| formula | symmetry | method | result |
|---|---|---|---|
| Al7Cu2Y3 | No. 166 | DFT (r2SCAN) | unscreened Drude ħω_p 3.82 eV; minimum principal-axis bare plasma energy ħω_p,min 3.49 eV; lowest volume plasmon energy Ep 14.76 eV; solar absorptance αs (opaque) 41 %; T_vis of a 10 nm film 15 %; width of the photon-energy range with hyperbolic dispersion 0.00 eV |
| AuGeTe2 | No. 25 | r2SCAN+rVV10 | unscreened Drude ħω_p 6.15 eV; minimum principal-axis bare plasma energy ħω_p,min 5.77 eV; lowest volume plasmon energy Ep 16.05 eV; negative of the ratio of the real to the imaginary part of the permittivity at 633 nm 0.60; solar absorptance αs (opaque) 27 %; T_vis of a 10 nm film 14 % |
| ZrCu3Cs2F12 | No. 166 | DFT (r2SCAN) | compression modulus 39 GPa |
| SnAgAsS4 | No. 74 | DFT (r2SCAN) | mean atoms-in-molecules (AIM) charge on Ag 0.48 e; mean atoms-in-molecules (AIM) charge on Sn 1.69 e; mean atoms-in-molecules (AIM) charge on As 0.94 e; mean atoms-in-molecules (AIM) charge on S -0.78 e |